AlCl2F [Immm] / r2SCAN+rVV10 / energy above the convex hull 22 meV/atom / E_coh per atom 4.33 eV/atom / mass density 2.70 g/cc
Ba2Pd4CuSb3 [P-4m2] / r²SCAN / heat of formation -0.8 eV/atom